Simulation summary

## substitutional F at the O site in a-InGaZnO with In:Ga:Zn = 5:1:6, averaged across sites
HISS results
remark: a learned potential made the glass; not checked against measurements
O vacancy filling energy relative to ½F2 (q = 0 empty, q = +1 filled, EF at the CBM, negative if exothermic): -4.38 eV

## Cl on O's site in amorphous In-Zn oxide (In:Zn = 1:3), mean over sites
HISS results
remark: a learned potential made the glass; not checked against measurements
O vacancy filling energy relative to ½Cl2 (q = 0 empty, q = +1 filled, EF at the CBM, negative if exothermic): -2.04 eV
O vacancy filling energy relative to ½Cl2 (q = +2 empty, q = +1 filled, EF at the CBM, negative if exothermic): -2.03 eV

## substitutional N at the O site in a-InGaZnO with In:Ga:Zn = 2:1:1, O site with Ga–O = 1.87 Å and In–O = 2.05, 2.14 Å before defect formation
HISS results
remark: a learned potential made the glass; not checked against measurements, and a related check on crystals missed; one site in one model
O vacancy filling energy relative to ½N2 (q = 0 empty, q = -1 filled, EF at the CBM, negative if exothermic): 0.15 eV
O vacancy filling energy relative to ½N2 (q = +2 empty, q = -1 filled, EF at the CBM, negative if exothermic): -1.63 eV

## chlorine substituting for oxygen in amorphous indium gallium oxide with In:Ga = 1:2, averaged across sites
HSE06 (relaxed in HSE06) results
remark: a learned potential made the glass; not checked against measurements
O vacancy filling energy relative to ½Cl2 (q = 0 empty, q = +1 filled, EF at the CBM, negative if exothermic): -1.44 eV
O vacancy filling energy relative to ½Cl2 (q = +2 empty, q = +1 filled, EF at the CBM, negative if exothermic): -1.63 eV

## substitutional F at the O site in a-InGaZnO with In:Ga:Zn = 4:2:3, original local environment of the O site: 1 Ga at 1.88 Å, 2 Zn at 2.05 and 2.06 Å, 1 In at 2.41 Å
r²SCAN results
remark: a learned potential made the glass; not checked against measurements; one site in one model
O vacancy filling energy relative to ½F2 (q = 0 empty, q = +1 filled, EF at the CBM, negative if exothermic): -4.77 eV
O vacancy filling energy relative to ½F2 (q = +2 empty, q = +1 filled, EF at the CBM, negative if exothermic): -4.64 eV

## substitutional N at the O site in a-InGaZnO with In:Ga:Zn = 1:1:2, on O site, pre-defect bond distances 1.97 Å to Zn and 2.12/2.17/2.30 Å to In
HSE06 (relaxed in HSE06) results
remark: a learned potential made the glass; not checked against measurements, and a related check on crystals missed; one site in one model
O vacancy filling energy relative to ½N2 (q = 0 empty, q = -1 filled, EF at the CBM, negative if exothermic): 0.24 eV
O vacancy filling energy relative to ½N2 (q = +2 empty, q = -1 filled, EF at the CBM, negative if exothermic): 0.34 eV

## F on O's site in amorphous InGaZnO4 (cooled at 3 K/ps), at an O site originally bonded to Zn at 1.98 Å, In at 2.15 Å, In at 2.17 Å, In at 2.19 Å
DD-PBE0 results
remark: a learned potential made the glass; not checked against measurements; one site in one model
O vacancy filling energy relative to ½F2 (q = 0 empty, q = +1 filled, EF at the CBM, negative if exothermic): -4.70 eV
O vacancy filling energy relative to ½F2 (q = +2 empty, q = +1 filled, EF at the CBM, negative if exothermic): -4.89 eV

## nitrogen substituting for oxygen in amorphous indium gallium oxide with In:Ga = 2:1, host O site with Ga/In/In/Ga neighbours originally at 1.85/2.17/2.18/2.23 Å
HSE06 results
remark: a learned potential made the glass; not checked against measurements, and a related check on crystals missed; one site in one model
O vacancy filling energy relative to ½N2 (q = 0 empty, q = -1 filled, EF at the CBM, negative if exothermic): 0.23 eV
O vacancy filling energy relative to ½N2 (q = +2 empty, q = -1 filled, EF at the CBM, negative if exothermic): 0.91 eV

## N on O's site in amorphous Ga-Zn oxide (Ga:Zn = 2:1), at an O site originally bonded to Ga at 1.94 Å, Zn at 1.97 Å, Zn at 1.98 Å, Ga at 2.13 Å
HSE06 results
remark: a learned potential made the glass; not checked against measurements, and a related check on crystals missed; one site in one model
O vacancy filling energy relative to ½N2 (q = 0 empty, q = -1 filled, EF at the CBM, negative if exothermic): -1.24 eV
O vacancy filling energy relative to ½N2 (q = +2 empty, q = -1 filled, EF at the CBM, negative if exothermic): -1.99 eV

## fluorine substituting for oxygen in amorphous gallium zinc oxide with Ga:Zn = 1:5, on O site, pre-defect bond distances 1.82 Å to Ga and 1.96/2.02/2.38 Å to Zn
DD-PBE0 results
remark: a learned potential made the glass; not checked against measurements; one site in one model
O vacancy filling energy relative to ½F2 (q = 0 empty, q = +1 filled, EF at the CBM, negative if exothermic): -3.37 eV
O vacancy filling energy relative to ½F2 (q = +2 empty, q = +1 filled, EF at the CBM, negative if exothermic): -5.77 eV

## substitutional N at the O site in a-InGaZnO with In:Ga:Zn = 3:2:1, O site, d(Ga–O) = 1.85, 1.88 Å and d(In–O) = 2.20 Å in the defect-free cell
HSE06 (relaxed in HSE06) results
remark: a learned potential made the glass; not checked against measurements, and a related check on crystals missed; one site in one model
O vacancy filling energy relative to ½N2 (q = 0 empty, q = -1 filled, EF at the CBM, negative if exothermic): 0.09 eV
O vacancy filling energy relative to ½N2 (q = +2 empty, q = -1 filled, EF at the CBM, negative if exothermic): 0.73 eV

## substitutional F at the O site in a-InGaZnO with In:Ga:Zn = 1:3:2, O site, d(Ga–O) = 1.84, 1.85 Å and d(Zn–O) = 1.99 Å in the defect-free cell
DD-PBE0 results
remark: a learned potential made the glass; not checked against measurements; one site in one model
O vacancy filling energy relative to ½F2 (q = 0 empty, q = +1 filled, EF at the CBM, negative if exothermic): -3.21 eV
O vacancy filling energy relative to ½F2 (q = +2 empty, q = +1 filled, EF at the CBM, negative if exothermic): -5.16 eV